Computed values

* F absorbed interstitially just under the Si-terminated Mo₃Si(110) surface, 4.4 F/nm² adlayer (3 per cell), weakest-bound atom placed in its most stable position 2.15 to 4.3 Å beneath the surface, all others adsorbed: RPBE on rescaled rev-vdW-DF2 geometries (remark: the same calculation in rev-vdW-DF2 missed its lab check on pure metals) energy relative to the F adatom 5.53 eV
* subsurface interstitial F under the Ru/Si-terminated CsCl-type RuSi(110) surface, the most weakly bound atom of an adsorbed layer of 9.6 F atoms/nm² (7 per cell), with the others left on the surface, most stable site 2.15 to 4.3 Å deep: BEEF-vdW on rescaled rev-vdW-DF2 geometries (remark: the same calculation in rev-vdW-DF2 missed its lab check on pure metals; reference state: metastable, as a structure with another adatom moved lies lower) energy relative to the F adatom 3.62 eV
* subsurface interstitial F under the Al-terminated θ-CuAl2(001) surface, 1.4 F atoms/nm², most stable site up to 2.15 Å deep: r2SCAN+rVV10 on rescaled rev-vdW-DF2 geometries (remark: the same calculation in rev-vdW-DF2 missed its lab check on pure metals; reference state: not fully relaxed) energy relative to the F adatom 1.49 eV
* subsurface fluorine occupying an interstitial position in Rh(100), 10.4 F/nm² adlayer (6 per cell), weakest-bound atom placed in its most stable position 2.15 to 4.3 Å beneath the surface, all others adsorbed: BEEF-vdW on rescaled rev-vdW-DF2 geometries (remark: the same calculation in rev-vdW-DF2 missed its lab check on pure metals) energy relative to the F adatom 4.39 eV
* F absorbed interstitially just under the Si-terminated TaSi₂(101̄2) surface, most favorable subsurface site in the top 2.15 Å for the most weakly adsorbed atom at a coverage of 4.9 F atoms per nm² (5 per supercell), the rest left on the surface: r2SCAN+rVV10 on rescaled rev-vdW-DF2 geometries (remark: the same calculation in rev-vdW-DF2 missed its lab check on pure metals; a host atom moved far off its site) energy relative to the F adatom 3.48 eV
* interstitial F in the subsurface region of the Si-terminated h-MoSi₂(101̄1) surface, 9.8 F/nm² adlayer (7 per cell), weakest-bound atom placed in its most stable position 2.15 to 4.3 Å beneath the surface, all others adsorbed: BEEF-vdW on rescaled rev-vdW-DF2 geometries (remark: the same calculation in rev-vdW-DF2 missed its lab check on pure metals; metastable, as a structure with a displaced host atom lies lower; reference state: metastable, as a structure with a displaced host atom lies lower) energy relative to the F adatom 4.60 eV
* subsurface fluorine occupying an interstitial position in Mo(111), 5.8 F/nm² adlayer (3 per cell), weakest-bound atom placed in its most stable position 2.15 to 4.3 Å beneath the surface, all others adsorbed: rev-vdW-DF2 (remark: this method missed its lab check on pure metals; reference state: metastable, as a structure with another adatom moved lies lower) energy relative to the F adatom 5.38 eV